DFT results

vacancy-ordered double perovskite Rb$_{2}$ZrCl$_{6}$ in Fm$\bar{3}$m, (111) surface, 5.8 Å thin film / hybrid DFT (HSE06) / surface energy γ 0.05 J/m^2
tetragonal Fe$_{8}$Sn in I4/mmm, (001) surface, 3.6 Å thin film / hybrid DFT (HSE06) (remark: doubtful: it includes the strain energy of another functional's geometry) / surface energy γ 0.70 J/m^2
Cu2SnS3 in Imm2, (010) surface, 5.7 Å film / hybrid DFT (HSE06) (remark: doubtful: it includes the strain energy of another functional's geometry) / surface energy γ 0.26 J/m^2
orthorhombic Sc$_{2}$CuSe in Cmcm, (110) surface, 10.8 Å thin film / DFT (r2SCAN) / surface energy γ 1.36 J/m^2
tetragonal SrMgZnGa$_{2}$ in I$\bar{4}$m2, (100) surface, 8.7 Å thin film / hybrid DFT (HSE06) (remark: doubtful: it includes the strain energy of another functional's geometry) / surface energy γ 0.92 J/m^2
orthorhombic NiAu$_{6}$Cu$_{5}$ in Immm, (001) surface, 11.9 Å thin film / EAM (force field) / surface energy γ 1.30 J/m^2
orthorhombic CoGa$_{2}$ in Fddd, (010) surface, 4.3 Å thin film / MACE-MPA-0 (machine-learned potential) / surface energy γ 1.30 J/m^2
rhombohedral Cd$_{3}$Zn$_{2}$S$_{2}$Se$_{3}$ in R3m, (11$\bar{2}$0) surface, 8.2 Å thin film / r²SCAN+D3(BJ) (remark: doubtful: it includes the strain energy of another functional's geometry) / surface energy γ 0.46 J/m^2
hexagonal Ca$_{3}$SeC$_{3}$ in P$\bar{6}$m2, (11$\bar{2}$0) surface, 4.0 Å thin film / MACE-MPA-0 (machine-learned potential) / surface energy γ 0.61 J/m^2
KFeMo2O8 in P-3m1, (10-10) surface, 4.9 Å film / DFT (r2SCAN) / surface energy γ 1.99 J/m^2
tetragonal Y$_{5}$Ru$_{4}$Ni in P4/mmm, (101) surface, 13.2 Å thin film / vdW-DF3-opt2 (remark: doubtful: it includes the strain energy of another functional's geometry) / surface energy γ 2.06 J/m^2
monoclinic Ta$_{4}$Mo$_{3}$ in C2/m, (100) surface, 10.1 Å thin film / SCAN+rVV10 (remark: doubtful: it includes the strain energy of another functional's geometry) / surface energy γ 3.27 J/m^2